Computed values

formula & symmetry & method & remark & result \\
\hline
SrPTe3 & P21/c, monoclinic & r2SCAN+rVV10 & - & 3p orbital population per P atom (occupied states) 3.2; centroid of the occupied P 3p PDOS (E_VBM = 0) -5.42 eV; 5s orbital population per Te atom (occupied states) 1.9; centroid of the occupied Te 5s PDOS (E_VBM = 0) -10.27 eV; 5p orbital population per Te atom (occupied states) 4.6; centroid of the occupied Te 5p PDOS (E_VBM = 0) -1.79 eV \\
MgRh3In2 & P-3m1 & DFT (r2SCAN) & - & ΔHf -0.60 eV/atom \\
Au4Sb & Imma, orthorhombic & DFT (r2SCAN) & - & electronic density of states at the Fermi level N(EF) 0.30 per eV per atom \\
NdMn12 & I-4m2 & DFT (r2SCAN) & - & unscreened Drude plasma energy 1.18 eV; lowest of the three principal unscreened plasma energies 0.89 eV; lowest-energy plasmon 13.00 eV; absorptance averaged over the solar spectrum in the opaque limit 47 %; luminous transmittance of a 10 nm thick film 28 %; spectral width of the indefinite-permittivity range 0.00 eV \\
La2Ir4InSn3 & P-4m2, tetragonal & DFT (r2SCAN) & metallic, and in good metals electrons carry most of the heat & ratio of bulk to shear moduli (K/G) 4.48; P-wave velocity VP 3.89 km s⁻¹; shear wave velocity 1.61 km s⁻¹; average elastic wave velocity vm 1.83 km s⁻¹; Debye temperature 194 K; minimum lattice thermal conductivity 0.51 W/(m·K) \\
SrMnC & P4/nmm, tetragonal & r2SCAN+rVV10 & - & maximum spin moment within an atomic sphere 1.94 Bohr magnetons \\
BaSn(AsO4)2 & P-3, trigonal & DFT (r2SCAN) & - & Bader partial charge averaged over Ba sites 1.70 e; Bader partial charge averaged over Sn sites 2.69 e; Bader partial charge averaged over As sites 2.84 e; Bader partial charge averaged over O sites -1.26 e \\
MgHf3Fe8 & R3m, rhombohedral & DFT (r2SCAN) & - & modulus of rigidity (G) 80.3 GPa; elastic modulus (E) 200 GPa; Poisson's ratio 0.25; ρ_calc 9.76 g/cc; bulk modulus −V(∂P/∂V) 133 GPa; universal elastic anisotropy (AU) 0.25 \\
CaYMgIn & F-43m, cubic & DFT (r2SCAN) & - & second-order elastic constant C11 63.1 GPa; second-order elastic constant C12 33.8 GPa; second-order elastic constant C44 46.1 GPa \\
NiFe2(PO4)3 & R-3c & r2SCAN+U & - & magnetic polarization J 0.62 T; spin polarization at EF 45 % \\
Ta3Co20B6 & Fm-3m, cubic & r2SCAN + spin-orbit coupling & - & spin-only magnetisation 0.92 T \\
Y6C2NSe3 & C2/m, monoclinic & DFT (r2SCAN) & - & bulk elastic modulus 108 GPa \\